Calculated properties

LaCuOSe (P4/nmm, #129) by an optimally tuned hybrid (PBE-based) → tuned short-range Hartree–Fock exchange fraction 28.5 %, spread Ω of the Wannier function used in the optimal tuning 2.71 Å²
ZrSiO4 (I41/amd) by an optimally tuned hybrid (PBE-based) → tuned short-range Hartree–Fock exchange fraction 30.7 %, spread Ω of the Wannier function used in the optimal tuning 0.99 Å²
CaPtF6 (R-3, #148) by an optimally tuned hybrid (PBE-based) → tuned short-range Hartree–Fock exchange fraction 41.7 %, spread Ω of the Wannier function used in the optimal tuning 2.43 Å²
Cd4BeTe5 (I-4, #82) by an optimally tuned hybrid (PBE-based) → tuned short-range Hartree–Fock exchange fraction 32.0 %, spread Ω of the Wannier function used in the optimal tuning 3.62 Å²
La2SiO5 (P21/c) by an optimally tuned hybrid (PBE-based) → tuned short-range Hartree–Fock exchange fraction 24.2 %, spread Ω of the Wannier function used in the optimal tuning 1.54 Å²
Na2BaSi2O6 (P21, #4) by an optimally tuned hybrid (PBE-based) → tuned short-range Hartree–Fock exchange fraction 38.5 %, spread Ω of the Wannier function used in the optimal tuning 0.91 Å²
Y3O4Cl (Cmcm, #63) by an optimally tuned hybrid (PBE-based) → tuned short-range Hartree–Fock exchange fraction 27.8 %, spread Ω of the Wannier function used in the optimal tuning 1.22 Å²
ordered GeTe0.75S0.25 (P2/c, #13) by an optimally tuned hybrid (PBE-based) → tuned short-range Hartree–Fock exchange fraction 20.5 %, spread Ω of the Wannier function used in the optimal tuning 4.58 Å²
NaInS2 (Pna21, #33) by an optimally tuned hybrid (PBE-based) → tuned short-range Hartree–Fock exchange fraction 32.0 %, spread Ω of the Wannier function used in the optimal tuning 1.96 Å²
Cs3GaO3 (P21/c, #14) by an optimally tuned hybrid (PBE-based) → tuned short-range Hartree–Fock exchange fraction 24.2 %, spread Ω of the Wannier function used in the optimal tuning 1.75 Å²
paraelectric LaGeBO5 by an optimally tuned hybrid (PBE-based) → tuned short-range Hartree–Fock exchange fraction 28.5 %, spread Ω of the Wannier function used in the optimal tuning 1.07 Å²
AgInSeS (I212121, #24) by an optimally tuned hybrid (PBE-based) → tuned short-range Hartree–Fock exchange fraction 30.5 %, spread Ω of the Wannier function used in the optimal tuning 2.55 Å²
sulvanite-type Cu3NbTe4 by an optimally tuned hybrid (PBE-based) → tuned short-range Hartree–Fock exchange fraction 23.4 %, spread Ω of the Wannier function used in the optimal tuning 3.40 Å²
AgGaS2 (Pna21) by an optimally tuned hybrid (PBE-based) → tuned short-range Hartree–Fock exchange fraction 28.2 %, spread Ω of the Wannier function used in the optimal tuning 2.08 Å²
Al2GeSe (I-42d, #122) by an optimally tuned hybrid (PBE-based) → tuned short-range Hartree–Fock exchange fraction 27.6 %, spread Ω of the Wannier function used in the optimal tuning 3.98 Å²
Mg2CdO3 (P-3m1, #164) by an optimally tuned hybrid (PBE-based) → tuned short-range Hartree–Fock exchange fraction 32.7 %, spread Ω of the Wannier function used in the optimal tuning 1.00 Å²
AgAsO3 (C2/c, #15) by an optimally tuned hybrid (PBE-based) → tuned short-range Hartree–Fock exchange fraction 42.5 %, spread Ω of the Wannier function used in the optimal tuning 0.78 Å²
CaGeO3 wollastonite (P-1) by an optimally tuned hybrid (PBE-based) → tuned short-range Hartree–Fock exchange fraction 31.8 %, spread Ω of the Wannier function used in the optimal tuning 1.02 Å²
Cu2Ga2Te3S (C2, #5) by an optimally tuned hybrid (PBE-based) → tuned short-range Hartree–Fock exchange fraction 28.8 %, spread Ω of the Wannier function used in the optimal tuning 3.23 Å²
Al2SeS2 (I41md) by an optimally tuned hybrid (PBE-based) → tuned short-range Hartree–Fock exchange fraction 41.5 %, spread Ω of the Wannier function used in the optimal tuning 2.23 Å²